At the HSE06 hybrid DFT level, substitutional P on the O site in InGaZnO₄ (IGZO) in P2/m (Ga and Zn ordered in rows, charge 0, spin 1/2, on the O site with 2 Ga and 2 Zn at a mean 2.03 Å, about Cs symmetry, nucleus: O with 1 Ga at 1.84 Å and 2 Zn at 1.95 to 1.98 Å, 2.87 Å from the atom with the most spin, mean of 2 alike) (remark: this charge is never the stable one) shows a principal ¹⁷O hyperfine value (smallest in size) of -36.5 MHz, a principal ¹⁷O hyperfine value (middle in size) of -36.7 MHz, a principal ¹⁷O hyperfine value (largest in size) of -73.3 MHz and a core-polarization part of the isotropic ¹⁷O hyperfine coupling of 9.64 MHz.
At the rev-vdW-DF2//r2SCAN+rVV10 level, the ligand transfer O* + Hacac → O-H* + acac*, which hands acac to a top Si atom (originally bonded to 4 O) on amorphous SiO₂ containing 1.4 free OH per nm² (1.45 nm² cell) (remark: not checked against measurements; a higher saddle may lie on the way; a lower path may exist; one patch of a glass that a learned potential made; the barrier may be largely the molecule's release from another site; the site is in a strained three-membered ring; the surface is metastable, as it has a lower form) shows an activation barrier (from the adsorbed state) of 1.71 eV, a transition-state energy (relative to the separated reactants) of 0.23 eV and a reverse barrier of 1.15 eV.